Q: What does r2SCAN on HSE06 geometries give for an Os-for-Si substitution (Os_Si) in 4H-silicon carbide (space group P63mc) (4H polytype, charge +2, spin 1, on the quasi-cubic site of Si, about C3v symmetry, nucleus: C with 4 Si at 1.87 to 1.90 Å, 3.64 Å from the atom with the most spin, mean of 6 alike) (remark: in a test radical the isotropic part was over 25% off the all-electron value)?
A: The A_iso(¹³C) is 1.38 MHz and the ¹³C anisotropic hyperfine parameter b (A∥ = a + 2b) is 0.55 MHz.

Q: What does LAK ΔSCF on r2SCAN geometries give for an In atom (with a share of the trapped electrons; neighbours O at 2.01, 2.16 and 2.19 Å; nearest metal In at 2.74 Å; 4.03 Å from the defect) at interstitial H (charge -1; as a hydroxyl; nearest metals In at 2.6 Å, In at 2.7 Å, In at 2.7 Å, In at 3.0 Å and In at 3.1 Å) in amorphous 4:1:1 indium-gallium-zinc oxide (remark: not checked against measurements; a learned potential made the glass; it may ionize in a larger cell; metals trap two of the electrons, and in HSE06 such forms are almost never as stable as charge +1; without the cell's charged background, about 0.2 eV higher per unit of positive charge)?
A: The In 3d core-level binding energy shift relative to the In average in the defect-free film is -0.73 eV.

Q: What does PBE0-D3(BJ)//ωB97X-D3(BJ) give for gaseous CoCp(CO)(py)⁺ (doublet, cation of: carbonyl(cyclopentadienyl)(pyridine)cobalt)?
A: The electronic energy difference E(quartet) − E(doublet) is 0.55 eV.

Q: What does HISS give for a Ga vacancy near the interface of Al2O3 on In0.5Ga0.5As(110) (9.1 Å into the In0.5Ga0.5As from interface 2, the lower (110) face of In0.5Ga0.5As against Al2O3, at a site bonded to 4 As, Fermi level at the VBM of In0.5Ga0.5As, against α-Ga) (remark: one site in one model; the defect moves or rebonds away from this site; a hybrid's energy for a metal is a doubtful reference; not checked against measurements)?
A: The E^f (q = +3) is 3.10 eV, the E^f (q = +2) is 3.38 eV, the E^f (q = +1) is 3.01 eV and the E^f (q = 0) is 4.04 eV.

Q: What does RPBE//rev-vdW-DF2 give for the reaction ZrCp2Cl2* + Si* → ZrCp2Cl* + SiCl* on Si-terminated ZrSi2(021) (axes c < a < b) (remark: the barrier may be far too high, as the path may not begin at the reactant's lowest pose)?
A: The activation energy relative to the separately adsorbed reactants is 0.50 eV.

Task: estimate the HSE06-D3(BJ)//r2SCAN+rVV10 result for the etch step *In + *OH + HF(g) + H2O(g) → *In-F + H2O(g) + H2O(g) (HF turning OH into H2O, with H2O as the proton's relay) on hydroxylated bixbyite In2O3 (111) surface at a bridging-OH density of 3.4 nm⁻² (simulation cell of 1.78 nm²) (remark: not checked against measurements; a higher saddle may lie on the way; includes a rearrangement after desorption; no saddle was found; the barrier from the intact adsorbed state is unknown).
Answer: largest forward energy span between any two states of the reaction profile, including desorption 1.86 eV

Task: estimate the HSE06 result for an N atom (bonded to 4 Ga at 1.86 to 1.99 Å; 3.1 Å from the defect's centre; 1.4 Å into the GaN from the interface at the Ga face (0001) of GaN) at an N vacancy (charge +3; 3.9 Å into the GaN from the interface at the Ga face (0001) of GaN) in a stack of SiO2/GaN stack with interfaces on the polar GaN faces (remark: one small model of the interface; an unsure alignment).
Answer: N IAO charge (ground state) -0.85 e

Task: estimate the rev-vdW-DF2 result for Rh at one Ti site 0.2 Å deep in the TiN(100) slab.
Answer: z(Rh) − z(top atoms of clean surface) 0.08 Å, Rh offset from the lattice site 0.25 Å, closest rhodium–nitrogen contact distance 2.17 Å, closest rhodium–titanium contact distance 2.98 Å, net charge on rhodium (Bader partitioning) 0.51 e and maximum atomic displacement d_max in the host 0.19 Å

Q: What does r2SCAN on HSE06 geometries give for the Al-Zn pair (Al_Ga–Zn_Ga) in wurtzite gallium(III) nitride (charge 0, spin 1/2, about C1 symmetry, nucleus: Ga with 4 N at 1.95 Å, 5.04 Å from the atom with the most spin) (remark: the isotropic part lacks core polarization; in a test radical the isotropic part was over 25% off the all-electron value)?
A: The gallium-69 contact hyperfine constant is -21.0 MHz and the Ga-69 dipolar hyperfine constant A_dip (A∥ = A_iso + 2A_dip) is 2.94 MHz.

Task: estimate the TASK result for O vacancy near the amorphous ZrO2/amorphous SiO2 interface (at a depth of 2.7 Å in amorphous SiO2 from interface 2, 2-fold coordinated by Si) (remark: one site in one model; not converged with the cell's size; the same calculation in HSE06 missed its lab check).
Answer: effective electron correlation energy, U_eff, of the defect in charge state +1 -1.24 eV

Task: estimate the DD-PBE0 on HSE06 geometries result for Na on Mg's site next to Ti on Mg's site in MgO (space group Fm-3m) (charge 0, spin 1/2, about Cs symmetry, nucleus: O with 1 Ti at 1.98 Å, 4 Mg at 2.04 to 2.22 Å and 1 Na at 2.24 Å, 1.98 Å from the atom with the most spin).
Answer: a_iso(¹⁷O) 2.97 MHz, ¹⁷O anisotropic HFCC A_aniso (A∥ = A_iso + 2A_aniso) 0.48 MHz, CQ(¹⁷O) 1.21 MHz and ∫(ρ↑ − ρ↓) dV over the atom's Voronoi cell -0.005 electrons

Task: estimate the HSE06 result for the Si-vacancy pair (Si_Al–V_O) in θ-aluminum oxide (charge 0, spin 1/2, on the Al site with 4 O at a mean 1.77 Å and the O site with 3 Al at a mean 1.79 Å, about C1 symmetry, nucleus: O with 3 Al at 1.75 to 1.88 Å, 1.87 Å from the atom with the most spin).
Answer: a_iso(¹⁷O) -45.8 MHz, ¹⁷O anisotropic HFCC A_aniso (A∥ = A_iso + 2A_aniso) -6.80 MHz, CQ(¹⁷O) 2.71 MHz, nuclear quadrupole coupling asymmetry η 0.30, ∫(ρ↑ − ρ↓) dV over the atom's Voronoi cell 0.054 electrons and s contribution to the site's PAW-sphere spin magnetisation 0.005 electrons

Q: What does RPBE on rescaled PBEsol geometries give for the (3 3 -2) facet of molybdenum disilicide (C11b structure, stepped surface near (110), unreconstructed, energetically favoured step termination (PBEsol, midpoint chemical potentials), edge atom of lowest coordination Si (5 neighbours), 1 more Si atom per period than stoichiometric) (remark: not checked against measurements)?
A: The work function is 4.15 eV.

Task: estimate the HSE06 result for C on O's site next to Si on Hf's site in monoclinic HfO2 (space group P21/c) (on the O site with 4 Hf neighbours at a mean 2.20 Å, net spin 1 μB at charge -1 and 0 μB at charge -2) (remark: one charge is never the lowest (negative U); the host also self-traps holes; such values missed their lab check).
Answer: photoluminescence linewidth at 0 K for recombination of a valence-band hole with the defect in charge state -2 0.52 eV

Q: What does r2SCAN molecular dynamics give for the recoil ejection of F from the surface of clean Al(111) + 3.6 F/nm² (PKA: outermost F with 1 F–Al bond to the surface, direction: outward normal, cell: 0.83 nm², temperature: 0 K) (remark: not checked against measurements)?
A: The outward E_kin of F after escape (estimate for 7.732 eV recoil) is 0.03 eV and the outward E_kin of F after escape (estimate for 9.473 eV recoil) is 2.26 eV.

Q: What does r2SCAN+rVV10 give for the W/o-ZrO2/W stack in short circuit ((001)-oriented Pca2_1 film, (110)-oriented metal) (8 cation planes thick, bcc W strained to fit the film, abrupt single-domain model, polarization counted from cubic fluorite, with 1/2 H added for each outermost cation at its top interface, polarized away from the top interface, planes counted from the interface that the polarization points away from) (remark: not checked against measurements)?
A: The plane-resolved DOS at E = EF in cation plane no. 1 is 0.083 per eV per cation, the plane-resolved DOS at E = EF in cation plane no. 2 is 0.0046 per eV per cation, the plane-resolved DOS at E = EF in cation plane no. 3 is 0.00022 per eV per cation, the plane-resolved DOS at E = EF in cation plane no. 4 is 2e-05 per eV per cation, the plane-resolved DOS at E = EF in cation plane no. 5 is 5e-05 per eV per cation and the plane-resolved DOS at E = EF in cation plane no. 6 is 0.00060 per eV per cation.

Task: estimate the B3LYP-D4/C-PCM with 12 explicit outer waters result for [GeF(OH)2]- in aqueous media (trigonal pyramid, spin singlet).
Answer: average bond distance r(Ge–F) 1.955 Å, mean bond length ⟨Ge–OH⟩ 1.893 Å, number of H-bonds donated by the solute to the outer waters 2 and nHB accepted from outer-shell waters 6

Task: estimate the HSE06 on r2SCAN+rVV10 geometries result for monoclinic (P21/c) ZrO2 (clamped to the polar phase's (011) plane at +3% biaxial strain, in its own lowest orientation) (remark: not checked against measurements).
Answer: highest occupied electronic level measured from that of the polar Pca2_1 film, with energies lined up at the anions -0.09 eV and ΔE_CBM vs polar Pca21 film (anion alignment) -0.16 eV

Q: What does HISS give for C on Ga's site with added H near the interface of Al2O3 on GaN(0001) (distance from interface 1 3.3 Å, within GaN, (0001) Ga-face in contact with Al2O3) (remark: one site in one model; a metastable level in HSE06; the passivant doesn't stay bonded at the defect; the same calculation in HSE06 missed its lab check)?
A: The E(+2/+1) − EV, with EV of GaN is 2.69 eV and the E(+1/0) − EV, with EV of GaN is 2.63 eV.

Task: estimate the PW6B95-D3(BJ)//ωB97X-D3(BJ) result for the gas-phase protolysis SiH(N(CH3)2)3 + N2H4 → SiH(N(CH3)2)2(NHNH2) + HN(CH3)2.
Answer: ΔH of reaction at 298 K -0.1 kJ/mol

Q: What does r2SCAN+rVV10//rev-vdW-DF2 give for SiH2Cl2* → SiHCl2* + H* on Si-terminated TaSi2(10-12) with 11.8 Si/nm² preadsorbed (in-plane cell area 1.53 nm²) (remark: the same calculation in rev-vdW-DF2 missed its lab check on clean surfaces' barriers; it binds differently on the clean surface)?
A: The transition-state energy relative to that on the clean surface, both referenced to the gas phase is 1.15 eV.

Task: estimate the r2SCAN+rVV10 result for the band of the rock of CH3 bonded to N (the lower in wavenumber of 2 such; one mode per cell) at the reacting site after the step NMe2* → MeN=CH2* + H* (earlier: NMe2 is adsorbed alone) on uncovered (0001) face of ruthenium (in-plane cell area of 1.0 nm²) (remark: the product may have lower forms).
Answer: contrib. of named motion to band 76 %

Task: estimate the optB88-vdW on rev-vdW-DF2 geometries result for an ordered monolayer of the phosphonic acid C12H27O3P (R-PO(OH)2 → RPO3H* + ½ H2, R = dodecyl) on bare WC(0001), ending in W (surface density 3.9 molecules per nm², 2 in each cell) (remark: not checked against measurements).
Answer: energy of reaction per attached molecule starting from the unfunctionalised substrate and the gas (negative if downhill) -4.14 eV

Q: What does r²SCAN give for an O atom (bonded to 3 Ga; 3.51 Å from the defect) at an O vacancy holding one H (charge -1; as H on metal; the missing O was bonded to 3 In; nearest metals In at 1.7 Å, In at 1.8 Å, In at 2.2 Å, Zn at 3.1 Å and In at 3.2 Å) in amorphous InGaZnO4 (a-InGaZnO4) (remark: such values missed their lab check; a learned potential made the glass; it may ionize in a larger cell; metals trap two of the electrons, and in HSE06 such forms are almost never as stable as charge +1)?
A: The ¹⁷O quadrupolar coupling constant C_Q is 6.00 MHz and the asymmetry parameter of the nuclear quadrupole interaction is 0.32.